Computed values

compound & space group & theory & V/N [A^3/atom] \\
\hline
Ba3Zn3N4 & Pnna & DFT (r2SCAN) & 19 \\
Ti2SiO6 & I-4 & DFT (r2SCAN) & 13 \\